According to HSE06 ΔSCF on r2SCAN+rVV10 geometries, a surface O atom (bonded to 2 Zr; accepting an H bond from N; 0.4 Å below the adsorbate-free surface's top heavy atom) beside reacted Hf(NEtMe)4 (turned into C12H33HfN4 (with H from the slab, on O and Zr)) on ($\bar{1}$11)-oriented monoclinic ZrO$_{2}$ after surface hydroxylation (4.5 × 10¹⁴ OH/cm² in bridging sites) (surface coverage 0.75 nm⁻²) (remark: its lab check passed, but had no case like this; other products may be lower) has a core-level O 1s binding energy (from the vacuum level of the adsorbate-free surface, calibrated to one measured line) of 533.63 eV and a core-level O 1s binding-energy shift (relative to the substrate's own line) of -1.01 eV.